Crystal	Space group	Case	Functional	Remark	Result
β-silicon nitride	No. 176	nitrogen vacancy defect adjacent to an aluminum-on-silicon substitution, charge -1, spin 1/2, on the N site with 3 Si at a mean 1.73 Å, about Cs symmetry, nucleus: Si with 3 N at 1.75 to 1.76 Å, 3.02 Å from the atom with the most spin	PBEsol on HSE06 geometries	-	Voronoi spin population of the atom 0.250 electrons
bare W(110)	-	inhibitor layer of benzoic acid (bound by PhCOOH → C7H5O2* + ½ H2), 1.48 nm² cell, 0.7 molecules per nm²	r2SCAN+rVV10	-	fractional surface coverage by the molecules' van der Waals spheres 0.30; maximum gap diameter, d_max 7.3 Å; average adsorbate height above the surface (to the top atom of each molecule) 2.9 Å
O vacancy near the interface of a HfO2 and SiO2 bilayer on Si(001), HfO2 outermost	-	0.4 Å into the amorphous SiO2 from interface 3, the second interface of SiO2 with HfO2, total charge +1, reaction: H in the O vacancy → the vacancy + H on a nearby anion	r2SCAN + harmonic transition-state theory	one path at one site in one model; only H's modes are counted; no tunnelling; not checked against measurements	kf,H/kf,D at 125 °C 2.2; kf,H/kf,D at 400 °C 1.7; reverse-rate isotope ratio, H over D, at T = 125 °C 3.7; reverse-rate isotope ratio, H over D, at T = 400 °C 2.3
Mo(NH)(PF3)3* → MoN(PF3)3* + H* on the Mo/N-terminated β-Mo2N(001) surface	-	-	optB88-vdW//rev-vdW-DF2	this method puts whole depositions too far uphill; the program warned about an electronic state	reaction energy E_rxn, non-interacting separate adsorbates 0.34 eV